Simulation summary

PBE+U run on Na2Mn2Si2O7 [Ama2] finished: max. atomic spin moment ms = 4.580 μ_B
HSE06 hybrid DFT run on TiV₂NbO₈ [C2/m], (010) biaxial strain, ε = +1% finished: max. atomic spin moment ms = 1.213 μ_B
GGA-PBEsol run on Mg₃NiO₄ [Pm-3m] finished: max. atomic spin moment ms = 1.233 μ_B
PBE+U run on FeNi₂TeO₆ [R3] finished: max. atomic spin moment ms = 4.200 μ_B